First-principles data

We ran HSE06@PBE on monoclinic Hf<sub>3</sub>Si<sub>3</sub>N<sub>8</sub> in No. 5 (on the lattice of Si3Ge3N8) and found that its calculated smallest direct gap is 2.766 eV.